Computed values

formula & symmetry & case & functional & remark & result \\
\hline
InGaZnO$_4$ with an amorphous structure & - & Zn atom (bonded to 3 O and 1 H; to 4 O without the defect; 1.75 Å from the defect) at interstitial H (charge -1; as H on metal; nearest metals Ga at 1.6 Å, Zn at 1.7 Å, In at 2.9 Å, Zn at 3.0 Å and Zn at 3.5 Å) & LAK on r2SCAN geometries & such values missed their lab check; a learned potential made the glass; usually not the lowest form at this charge; includes a lasting rearrangement of the glass & electric quadrupole interaction constant C_Q(⁶⁷Zn) -24.8 MHz \\
Si-terminated hexagonal MoSi$_2$(10$\bar{1}$1) covered with atomic phosphorus & - & supercell area of 1.07 nm² & r2SCAN+rVV10//rev-vdW-DF2 & not checked against measurements; the surface itself rearranges; at best metastable in rev-vdW-DF2; lies above a mixture of thinner and denser layers in rev-vdW-DF2 & ΔE$_f$ per adsorbate at 15.9 nm^-2 vs. PH$_3$(g) and H$_2$(g), mean -0.26 eV \\
bcc Mo(211) under a thin melt-quenched Ru layer & - & layer of 33 atoms per nm², mean of 2 samples, 146 Å² surface cell & r2SCAN + Boltzmann transport & this method missed its lab check; a learned potential made the layer; so thin a layer can crystallize, which makes the result depend on the cell; the samples are probably one ordered structure & non-specularity 1 − p of electron scattering (0 if specular) 0.635; Δρ·d per surface, thick-film limit, averaged over current directions 7.29 μΩ cm nm; Δρ·d per surface, thick-film limit, I ∥ [1$\bar{1}$$\bar{1}$] 6.44 μΩ cm nm; Δρ·d per surface, thick-film limit, I ∥ [01$\bar{1}$] 8.14 μΩ cm nm \\
YMgTl & P$\bar{6}$2m, No. 189 & relaxed using the r2SCAN functional & r2SCAN with spin–orbit coupling & - & average Fermi velocity 3.88 ×10⁵ m/s \\
β-Si$_3$N$_4$(0001) terminated with 6.0 NH$_2$ and 6.0 NH groups per nm² & - & reaction N-WCl4* + NH3 → N-WCl3(NH2)* + HCl (co-reactant's ligand exchange; following N-H* + WCl5 → N-WCl4* + HCl; the grafted W is bonded to one N of the surface; one surface proton has also moved), 1.50 nm² supercell & HSE06-D3(BJ)//r2SCAN+rVV10 & r2SCAN+rVV10 missed its lab check on barriers & energy barrier measured from the adsorbed state 1.15 eV; relative energy of the transition state (zero = separated reactants) 0.23 eV; reverse barrier from an intermediate 0.64 eV; overall energy barrier including desorption (largest rise from any state to a later one) 1.68 eV \\
GaCl$_3$ on am-Al$_2$O$_3$ with a surface OH concentration of 7.2×10¹⁴ cm⁻² & - & molecular adsorbate, areal density 0.90 nm⁻² & HSE06-D3//r2SCAN+rVV10 & not checked against measurements; one small patch, and a learned potential made the glass; counts from the monomer, though the vapour can be largely dimers; the surface is metastable, as it has a lower form; a bond of the surface opens & ΔE$_{ads}$ (negative means binding) -2.32 eV \\
AlF$_3$ + HCl → AlClF$_2$ + HF (gas-phase protonolysis) & - & - & r2SCAN-D4//ωB97X-D3(BJ) & - & reaction enthalpy ΔH$_r$ (298 K) 24.7 kJ mol⁻¹ \\
amorphous In-Ga-Zn-O (In:Ga:Zn = 1:3:2) & - & O atom (bonded to 1 In, 1 Ga and 1 Zn; 3.19 Å from the defect) at an O vacancy holding one H (charge +1; as H on metal; the missing O was bonded to 2 In, 1 Ga and 1 Zn; nearest metals In at 2.1 Å, In at 2.2 Å, Ga at 2.2 Å, Zn at 2.6 Å and Zn at 3.6 Å) & LAK on r2SCAN geometries & such values missed their lab check; a learned potential made the glass & NQCC C_Q for ¹⁷O 4.47 MHz \\
a 2-atom Ti cluster on Si(111), with one CH3 on each top Si atom & - & unreacted with the surface & GGA-PBEsol & the same calculation in r2SCAN+rVV10 missed its lab check; may include a change of the surface itself; an atom lies within the surface; rests on an intact structure that is metastable against reacting with the surface; the flat form isn't level & energy of the heaped or upright form less the flat-lying form 1.81 eV \\
gaseous InCl2(Me-amd)⁺ & - & doublet, cation of: dichloro(N,N'-dimethylacetamidinato)indium & ωB97X-D3(BJ) & - & In partial atomic charge (Hirshfeld) 0.68 e; Hirshfeld net atomic charge on each chlorine -0.18 e; Hirshfeld charge on the N,N'-dimethylacetamidinato ligand 0.68 e; Hirshfeld N$_α$ − N$_β$ for the In atom 0.01; Hirshfeld spin population per Cl atom 0.00; Hirshfeld spin population on the N,N'-dimethylacetamidinato ligand 0.99 \\
oxidation of the Si-Si bond in the SiGe cluster model Si(GeH$_3$)$_2$(OH)-SiH$_3$ by aqueous H$_2$O$_2$ & - & 3 extra explicit H2O, [etchant] = 1 M, multistep oxidation pathway & PBE0-D3(BJ)/SMD//B3LYP-D4 & this method missed its lab check & ΔG(separated reactants → reactant complex) at 25 °C 15.7 kJ mol⁻¹; ΔG(INT) vs. separated reactants (adduct, 25 °C) 74.1 kJ mol⁻¹; Gibbs free energy of TS2 (Si–O formation, Si–Si and O–O cleavage, H transfer) relative to the separated reactants at 25 °C 97.2 kJ mol⁻¹; ΔG of the product complex vs. separated reactants (25 °C) -477.2 kJ mol⁻¹ \\
3C-SiC & - & aluminum interstitial defect & HSE06 + a hydrogenic model with r2SCAN's band mass & a lower state may be missing; a less sure level; may be too deep; this method missed its lab check & (+1/0) thermodynamic transition level above the valence band edge 2.19 eV; (+1/0) thermodynamic transition level below the conduction band edge 0.04 eV \\
reactant complex of the gas-phase oxidative addition Ir(C2H4)Cp + H2O → IrH(C2H4)Cp(OH) & - & in the singlet electronic state & PW6B95-D3(BJ)//ωB97X-D3(BJ) & not checked against measurements & relative enthalpy ΔH at 298 K (isolated reactants taken as zero) -56.1 kJ mol⁻¹ \\
Ag & Fm$\bar{3}$m, No. 225 & impurity-diffusion jump of one molybdenum atom into a neighboring silver vacancy, d = 2.9 Å, Δ(x, y, z) = (0, 0.5, 0.5) in fractional coordinates & PBEsol + a wind-force scattering model & the same calculation in r2SCAN missed its lab check; the functionals differ widely; not relaxed in its magnetic state & electromigration wind-force coefficient K, Z*$_{wind}$ × ρ, with j parallel to the jump vector (negative = force in the direction of electron flow) -527 μΩ·cm \\
pristine Pt(111) & - & MoO2Cl2 adsorbed on a full inhibitor layer of bis(dimethylamino)dimethylsilane (bound by SiMe2(NMe2)2 → SiC6H17N2* + ½ H2; 1.2 per nm²), less one molecule per cell,, surface cell area 1.67 nm² & rev-vdW-DF2//r2SCAN+rVV10 & not checked against measurements & energy of molecular adsorption, with negative values meaning bound -1.09 eV \\
gas-phase reaction HfCpCl3 + cyclo[OSiH2OSiH2OSiH2] → Hf(OSiH2OSiH2OSiH2Cl)CpCl2 & - & second reactant: a molecular model of a siloxane ring of three Si; surface modeled: silica & transition-state theory with Eckart tunneling on PW6B95-D3(BJ)//ωB97X-D3(BJ) & not checked against measurements & base-10 logarithm of the limiting high-pressure rate constant k$_∞$ in cm³ molecule⁻¹ s⁻¹ at 100 °C -23.2; base-10 logarithm of the limiting high-pressure rate constant k$_∞$ in cm³ molecule⁻¹ s⁻¹ at 200 °C -21.8; base-10 logarithm of the limiting high-pressure rate constant k$_∞$ in cm³ molecule⁻¹ s⁻¹ at 300 °C -20.8; base-10 logarithm of the limiting high-pressure rate constant k$_∞$ in cm³ molecule⁻¹ s⁻¹ at 400 °C -20.0 \\